Calculated properties

CaF2 [Fm-3m], fluorite-type structure, in tension along [110], other stresses relaxed | r²SCAN (remark: past the first instability in r2SCAN) | true tensile stress (at 12.5% tensile strain): 9.84 GPa | true tensile stress (at 15% tensile strain): 10.9 GPa | true tensile stress (at 17.5% tensile strain): 11.8 GPa | true tensile stress (at 20% tensile strain): 12.3 GPa | true tensile stress (at 22.5% tensile strain): 12.7 GPa | true tensile stress (at 25% tensile strain): 12.8 GPa
one Ru atom on free-standing monolayer 1H-MoS2 with a 21.8° tilt boundary of pentagons and heptagons, with Mo-Mo bonds, where it lands, in a periodic sheet of 120 atoms | r2SCAN+rVV10 (remark: the cell has a second, opposite boundary) | highest filled level relative to the vacuum (on the atom's side): -5.45 eV | lowest empty level relative to the vacuum (on the atom's side): -5.21 eV
(0001) surface of β-Si3N4 bearing 6.0 NH2 and 6.0 NH per square nanometer, band of the N-H stretch of weakly hydrogen-bonded NH bonded to two Si (one mode per cell) at the reacting site after the step N-H* + Si(nPr)Cl3 → N-Si(nPr)Cl2* + HCl, simulation cell of 1.5 nm² | r2SCAN+rVV10 (remark: the product may have lower forms) | mean length of the stretching bonds: 1.017 Å | Cartesian force constant between the bond's two atoms (along the bond): 39.6 eV/Å² | hydrogen-bond length from H to N: 2.43 Å
Si(100)-(2×1), with one H on each dimer atom, etch step (*Si)2(*SiH)SiH + HF(g) → (*Si)(*SiH)SiHF + *SiH (HF breaking the Si-Si back bond), 1.18 nm² cell | RPBE//r2SCAN+rVV10 (remark: r2SCAN+rVV10 missed its lab check on barriers) | activation barrier (from the adsorbed state): 1.71 eV | transition-state energy (relative to the separated reactants): 1.75 eV | reverse barrier: 1.82 eV | overall barrier (largest rise from any state to a later one): 1.75 eV
zinc-blende GaAs [F-43m], Y on Ga's site, neutral, 1e20 defects/cm³ | r2SCAN + T-matrix and Boltzmann transport (remark: this method missed its lab check) | reduction of the lattice thermal conductivity at 300 K: 50 % | added thermal resistivity at 300 K: 23 m K/kW
the gas-phase reaction BiH2(SMe) → BiH2 + SMe | PBE0-D3(BJ) | Bi-S distance to the leaving ligand in the reactant: 2.504 Å | total Wiberg-Mayer bond order to the leaving ligand: 0.96 | relaxed force constant of the bond that breaks: 167 N/m | Bader charge on the leaving ligand in the reactant: -0.36 e | electronic dissociation energy to unrelaxed fragments: 230 kJ/mol
gas-phase reaction Pt(CH3)2(cod) → Pt(CH3)(cod) + CH3, cod: 1,5-cyclooctadiene | r2SCAN-D4//PBE0-D3(BJ) (remark: not checked against measurements) | reaction enthalpy at 298 K: 280.3 kJ/mol
a-InGaZnO (In:Ga:Zn = 2:1:1), O atom (bonded to 2 In and 2 Zn; 2.83 Å from the defect) at interstitial H (charge +1; as a hydroxyl; nearest metals Zn at 2.5 Å, In at 2.5 Å, In at 2.6 Å, Ga at 2.7 Å and In at 3.1 Å) | LAK on r2SCAN geometries (remark: such values missed their lab check; a learned potential made the glass) | quadrupole coupling C_Q of ¹⁷O: -2.26 MHz
amorphous ternary oxide containing indium and gallium in a mole ratio of 3 to 1, Ga atom (with a share of the trapped electrons; neighbours O at 1.88, 1.92 and 1.96 Å; nearest metal In at 2.78 Å; 1.61 Å from the defect) at an O vacancy (charge 0; the missing O was bonded to 2 In and 1 Ga; nearest metals Ga at 1.6 Å, In at 2.0 Å, In at 2.6 Å, In at 2.9 Å and In at 3.7 Å) | LAK ΔSCF on r2SCAN geometries (remark: not checked against measurements; a learned potential made the glass) | core-level Ga 2p binding-energy shift (relative to its element's mean in the defect-free film): -0.54 eV
gas-phase H2 activation by Pt(PF3)3 through oxidative addition to yield PtH2(PF3)3 | ωB97M-V//ωB97X-D3(BJ) | Eckart tunneling factor at the highest transition state (100 °C): 1.4 | Eckart tunneling factor at the highest transition state (200 °C): 1.3 | Eckart tunneling factor at the highest transition state (300 °C): 1.2 | Eckart tunneling factor at the highest transition state (400 °C): 1.1
Si0.5Ge0.5(100), with OH on each dimer's Si and H on its Ge, on alternate sides of the row, reaction OH* + BuSH → SBu* + H2O (BuSH = butanethiol), 1.22 nm² cell, gas at 10 Pa | transition-state theory on r2SCAN+rVV10 (remark: this method missed its lab check on sticking probabilities; one random arrangement of the alloy; with estimated vibrations) | log10 of the net rate per site in s⁻¹, ignoring competing reactions (150 °C): -10.4 | log10 of the net rate per site in s⁻¹, ignoring competing reactions (250 °C): -8.7 | log10 of the net rate per site in s⁻¹, ignoring competing reactions (350 °C): -7.5 | log10 of the net rate per site in s⁻¹, ignoring competing reactions (450 °C): -6.7
5-layer stack of BN in Ab Bc Ab Bc Cb stacking, stacking listed bottom to top, anions in uppercase | rev-vdW-DF2 (remark: not checked against measurements) | spacing between the facing atomic planes of layers 1 and 2 (from the bottom): 3.272 Å | spacing between the facing atomic planes of layers 2 and 3 (from the bottom): 3.258 Å | spacing between the facing atomic planes of layers 3 and 4 (from the bottom): 3.259 Å | spacing between the facing atomic planes of layers 4 and 5 (from the bottom): 3.289 Å
a-SiBCN (8 at.% H, Si28B24N54C8H10 supercell), one NH3 molecule | transition-state theory on r2SCAN on r2SCAN+rVV10 geometries (remark: not checked against measurements; the glass is a bond-switching model; may hold only below about 10^-8 Pa; for the intact gas, which may also react with the glass; uncertain by an order of magnitude or more; a real film may be far more permeable; in some cells the gas only turns or shifts at the saddle, or the barrier is only a lower bound for its path, or a lower path may be missing, or counted from a lower form of the glass) | log10 of the permeability in mol/(m s Pa) (dilute gas, 25 °C, median over 5 cells): -32.0
gaseous NHCl2⁺, doublet, cation of: dichloroamine | ωB97X-D3(BJ) | zero-point energy: 0.458 eV
gas-phase reaction NiCl2(C2H4) → NiCl2 + C2H4 | PBE0-D3(BJ) (remark: this method missed its lab check) | bond dissociation enthalpy at 298 K: 61.1 kJ/mol | reaction entropy at 298 K and 1 bar: 124 J/(mol K)
free-standing HfO2 slab (parent phase: antipolar orthorhombic Pbca, orientation: (201), cation layers: 3), indices based on a 10.0 × 5.2 × 5.0 Å unit cell, bare surfaces | PBEsol on r2SCAN+rVV10 geometries (remark: not checked against measurements) | energy of the crystal that it was cut from relative to the bulk monoclinic (P21/c) phase: 42.3 meV per cation
interstitial Zn in amorphous SiO2, for q = 0, averaged over cells with only the lowest-energy site of each counted | r2SCAN+rVV10 on r2SCAN geometries (remark: not checked against measurements; a learned potential made the glass) | solution energy (against bulk Zn): 1.35 eV | solution energy (against a free Zn atom): -0.33 eV
gas-phase reaction CH2NH → CH2N + H | ωB97M(2)//PBE0-D3(BJ) | reaction enthalpy at 298 K: 368.3 kJ/mol
anatase-type TiO2 doped with 1 Ti-site In and 1 O-site F per 8 formula units, lowest arrangement found, stress-free, space group Cmm2, the ideal anatase cell's axes a ≤ b, single domain at 0 K and fixed strain | GGA-PBEsol (remark: the same calculation in r2SCAN+rVV10 missed its lab check) | permittivity between fields of ±1 MV/cm (along b): 78.5 | polarization induced by 1 MV/cm (along b): 6.87 μC/cm² | energy density stored at 1 MV/cm (along b): 3.30 J/cm³
the gas-phase reaction Al(C2H5)2(CH3) → AlH(C2H5)(CH3) + C2H4 | CCSD(T)//PBE0-D3(BJ) (remark: the same calculation in ωB97M-V missed its lab check on main-group barriers) | activation enthalpy at 298 K (one step): 128.9 kJ/mol
La,Al-codoped t-ZrO2 (P42/nmc) with 3.12% La and 3.12% Al on the cation sublattice and 1.56% of O sites vacant for charge compensation, no applied stress, one SQS realization with cell contents Zr30LaAlO63 | r²SCAN (remark: not checked against measurements) | calculated band gap (counting any defect levels): 4.4 eV
amorphous SiO2 with a surface OH concentration of 4.1 × 10¹⁴ cm⁻², etch step (*O)2SiF2 + PF3(g) → (*O)SiF3 + *OPF2 (PF3 breaking the Si-O back bond; once the site has reacted with 1 HF), reacting Si: initial d(Si-F) = 1.57, 1.58 Å, d(Si-O) = 1.60, 1.61 Å, 1.61 Å bond broken, 1.45 nm² supercell | r2SCAN+rVV10 (remark: one patch of a glass that a learned potential made; one site of one small amorphous model; the surface is metastable, as it has a lower form) | zero-point correction to the activation barrier (from the adsorbed state): -0.01 eV | zero-point correction to the transition-state energy (relative to the separated reactants): 0.01 eV | zero-point correction to the adsorption energy before reaction: 0.02 eV | zero-point correction to the reaction energy (from the separated reactants to the product): 0.02 eV
(111) surface of platinum carrying 0.9 F per nm² on the terrace, etch step *PtF5 + *F → PtF6(g) (the Pt is an adatom, and takes F from the terrace), cell area 1.07 nm² | RPBE//r2SCAN+rVV10 (remark: not checked against measurements; a higher saddle may lie on the way; a lower path may exist; its electronic state is in doubt; other bonds change too) | activation barrier: 0.97 eV | reverse barrier (from the adsorbed products): 0.82 eV
the aqueous cleavage of the Ge-H bond of Ge(SiH3)(OH)2-H (a cluster model of SiGe) by OH⁻, 3 further explicit waters, etchant at 1 mol/L, associative path | LC-ωPBE-D3(BJ)/SMD//B3LYP-D4 (remark: this method missed its lab check) | Gibbs energy of the reactant complex relative to the separated reactants (25 °C): 20.4 kJ/mol | Gibbs energy of the first transition state relative to the separated reactants (Ge-O forms and H transfer, 25 °C): 33.7 kJ/mol | Gibbs energy of the first intermediate relative to the separated reactants (adduct, 25 °C): 31.8 kJ/mol | Gibbs energy of the second transition state relative to the separated reactants (Ge-H breaks, 25 °C): 96.1 kJ/mol | Gibbs energy of the second intermediate relative to the separated reactants (with the bond broken and a new group on the center, 25 °C): 89.5 kJ/mol | Gibbs energy of the third transition state relative to the separated reactants (H transfer, 25 °C): 94.1 kJ/mol